compound & symmetry & case & theory & remark & surface energy [J/m²] \\
\hline
rutile VO2 & P42/mnm & (001) surface, 4.3 Å film & GGA-PBEsol & doubtful: it includes the strain energy of another functional's geometry & 1.61 \\
TaGeSi & P3212 & (0001) surface, 6.6 Å film & GGA-PBEsol & - & 2.30 \\
PtSeTe & P3m1, No. 156 & (11-20) facet, 3.9-Å-thick slab & GGA-PBE & - & 0.47 \\
corundum-type Ga$_2$O$_3$ & - & (10-11) facet, 4.1-Å-thick slab & GGA-PBEsol & - & 1.43 \\
ZrHfSi$_2$ & P2$_1$/m, No. 11 & (010) facet, 7.6-Å-thick slab & GGA-PBE & - & 1.82 \\
Na$_3$SbS$_4$ & I-43m, No. 217 & (001) facet, 10.7-Å-thick slab & LDA & doubtful: it includes the strain energy of another functional's geometry & 0.42 \\
GaPO$_4$ & I-4, No. 82 & (100) facet, 7.5-Å-thick slab & PET-OMat-S+D3(BJ) (machine-learned potential) & - & 0.98 \\
ThCr2Si2-type Ni$_2$BaAs$_2$ & - & (100) facet, 6.2-Å-thick slab & GGA-PBE & - & 0.75 \\